Simulation summary

Crystal & Symmetry & Functional & Result \\
\hline
Sr$_{5}$Pb$_{3}$ & No. 140 & DFT-r2SCAN & compression modulus 26 GPa \\
Sr$_{2}$AgGa$_{2}$ & No. 38 & DFT-r2SCAN & wavelength of the reflectance dip 510 nm; reflectivity at the dip 40 % \\
WMnNi$_{14}$ & No. 123 & DFT-r2SCAN & density of states at the Fermi energy including spin-orbit interaction 1.13 per eV per atom; SOC-corrected cohesive energy 4.70 eV/atom \\
PtCr$_{2}$Te$_{6}$ & No. 162 & r2SCAN+rVV10 & electric field gradient (EFG) V$_{zz}$ at chromium nuclei 1.02 ×10²¹ V/m²; EFG asymmetry parameter η at the Cr site 0.00; unsigned quadrupole coupling constant (QCC) of Cr 3.70 MHz; position of the highest-frequency peak in the chromium NQR spectrum 1.85 MHz; electric field gradient (EFG) V$_{zz}$ at tellurium nuclei 29.4 ×10²¹ V/m²; EFG asymmetry parameter η at the Te site 0.20 \\